First-principles data

With r2SCAN+rVV10, we obtain for an unsupported (110) nanosheet comprising 4 cationic layers of t-ZrO₂ (P42/nmc) (bare slab constrained to its own symmetry, lateral cell dimensions optimized, areas based on the original cut, indices in the 3.6 × 3.6 × 5.2 Å basis) (remark: not checked against measurements; keeps its phase only while its symmetry is held) a d_1,2 (cation layers numbered from the surface, mean of both surfaces) of 2.627 Å and a d_2,3 (cation layers numbered from the surface, mean of both surfaces) of 2.591 Å.
With r2SCAN+rVV10, we obtain for a polar o-phase (Pca21) Hf₀.₅Zr₀.₅O₂ (111) film with 5 layers of metal ions and vacuum on both sides (polar axis c, Hf and Zr in alternate planes, with 1 × (O replaced by N on the positive face and H⁺ added on the negative face) per 45 Å² cell) (remark: not checked against measurements) a cation interlayer distance d_1,2, counted from the positive polar face of 2.908 Å, a cation interlayer distance d_2,3, counted from the positive polar face of 2.948 Å, a cation interlayer distance d_3,4, counted from the positive polar face of 2.953 Å and a cation interlayer distance d_4,5, counted from the positive polar face of 2.937 Å.
Calculations on an unsupported 3-cation-layer HfO₂ (110) slab cleaved from the monoclinic P21/c phase (clean surface) with r2SCAN+rVV10 (remark: not checked against measurements; it may have no barrier to the lower form; only metastable) yield a cation interlayer distance d_1,2, counted from the higher-vacuum-level face of 1.431 Å and a cation interlayer distance d_2,3, counted from the higher-vacuum-level face of 1.987 Å.